First-principles data

According to DFT (r2SCAN), La2 Mn1 Ru2 (Immm, orthorhombic) has a number of 5d electrons per lanthanum atom in filled states of 2.2, an occupied La 5d band centre relative to E_F of -2.16 eV, a number of 4f electrons per lanthanum atom in filled states of 0.2, an occupied La 4f band centre relative to E_F of -1.48 eV, a number of 3d electrons per manganese atom in filled states of 5.4 and an occupied Mn 3d band centre relative to E_F of -3.13 eV.
According to r²SCAN+U, FeUO4 (Pca21) has a NN U–O separation of 1.96 Å and a NN Fe–O separation of 2.02 Å.
According to DFT (r2SCAN), Nb1 Sb2 Ti5 (P-4m2, tetragonal) has a magnitude of C_Q(Sb) of 9.28 MHz and a highest Sb NQR frequency of 2.50 MHz.
According to DFT (r2SCAN), Cr1 Ir2 Rh6 (C2/m, monoclinic) has a largest sphere-integrated spin magnetisation of 2.45 μB.